| formula | symmetry | case | theory | result | experiment |
|---|---|---|---|---|---|
| Sr3MgTa2O9 | P-3m1 | - | evGW0 from r²SCAN | minimum direct band gap (evGW0) 6.14 eV | - |
| K2TeS2 | Cmc21 | (011) face | r²SCAN+rVV10 | γ_surf 0.4 J/m2 | - |
| irarsite (IrAsS) | P213 | - | r2SCAN | effective hole mass mh* along the direction of largest mass 0.63 mₑ; separation ΔE between the top valence band and the next lower band at the hole band edge 0.21 eV; closest approach in energy of the top valence band to the next lower band around the VBM 0.00 eV; depth of the highest opposite-spin valence state below the valence band maximum 0.00 eV | - |
| teepleite (Na2[B(OH)4]Cl) | - | - | r2SCAN | theoretical density 2.13 g cm⁻³; energy relative to competing phases -2 meV/atom; cohesive energy (E_coh) 4.23 eV/atom | density = 2.076 g/cm³ (teepleite, measured specific gravity) |